{"compound": "CdNa2Br2Cl2", "space_group": "Cmmm", "method": "r²SCAN+rVV10", "electron band mass [m_e]": 0.39}